Q: What does r2SCAN+rVV10 give for Fe4Co3 [R-3m, no. 166]?
A: The density of states within about 0.2 eV of the Fermi energy is 0.390 states/eV per atom, the spin polarization around the Fermi energy is -31.69 % and the largest local spin magnetic moment μ_spin is 3.017 μ_B.

Q: What does DFT-r2SCAN give for Pb substituting for Mg in MgYAu2 [P63/mmc] (1 in 8)?
A: The density of states within about 0.4 eV of the Fermi energy is 0.492 states/eV per atom.

Task: estimate the PET-OMAD-S (machine-learned potential) result for a neutral Si interstitial in Ge4SiC [I-4m2] (30-atom cell, from the pure elements).
Answer: E_f 0.40 eV

Task: estimate the DFT-HSE06 result for the (11-20) surface of In5N4P [R3m] (3.6 Å film) (remark: doubtful: it includes the strain energy of another functional's geometry).
Answer: surface formation energy 0.77 J/m²

Task: estimate the DFT-r2SCAN result for Pd3Ni3Ge2Si [P-62m, no. 189].
Answer: formation enthalpy -0.49 eV atom⁻¹

Task: estimate the DFT (LDA) result for a 2D sheet of NbWTe4 (remark: doubtful: it includes the strain energy of another functional's geometry).
Answer: ΔE_mix vs. isostructural 2D WTe2 and 2D NbTe2 6.802 meV per atom

Q: What does DFT-HSE06 give for KCr5Se8 [C2/m, no. 12]?
A: The theoretical largest Eg near the Fermi energy is 0.926 eV, the theoretical HOMO-LUMO gap is 0.926 eV and the largest local spin magnetic moment μ_spin is 3.156 μ_B.

Q: What does DFT-PBEsol give for YSiGeTaO8 [I-4m2, no. 119]?
A: The volume per atom is 11.4 Å^3/atom.

Task: estimate the DFT-HSE06 result for I_S in Ag2CdSiS2Se2 [Fmm2, no. 42] (1 in 8).
Answer: theoretical largest Eg near the Fermi energy 1.389 eV and theoretical HOMO-LUMO gap 0.000 eV

Task: estimate the DFT-r2SCAN result for Ir_Pd in L12 Pd3Sn [Pm-3m, no. 221] (1 in 24).
Answer: lattice parameter a 4.000 angstrom, mean dopant–neighbour distance over the 12 closest atoms 2.819 angstrom and relative change in mean atomic volume -0.170 %

Task: estimate the DFT-HSE06 result for the (0001) surface of Pt3Ag2 [R-3m] (11.7 Å film).
Answer: theoretical Eg 0.00 eV

Q: What does OFR2 give for Lu_Sc in ScTi3 [P6_3/mmc, no. 194] (1 in 6) (remark: doubtful: it includes the strain energy of another functional's geometry)?
A: The substitution energy E_sub is 0.25 eV.

Task: estimate the DFT-HSE06 result for RbBa2TaO5(100) surface [Immm, no. 71] (6.1 Å film).
Answer: ionisation energy 4.24 eV

Q: What does r2SCAN+rVV10 give for Zr4CoIrPt2Cu4Al4 [I-42m, no. 121]?
A: The formation enthalpy is -0.66 eV atom⁻¹.

Q: What does r2SCAN+SOC give for MgZrSb(001) surface [I4/mmm, no. 139] (22.1 Å film) (remark: doubtful: it includes the strain energy of another functional's geometry)?
A: The surface formation energy is 0.57 J/m².

Q: What does SevenNet-l3i5 (machine-learned potential) give for ordered Hf3Te0.75S0.25 [P1, no. 1]?
A: The formation enthalpy is -0.49 eV atom⁻¹.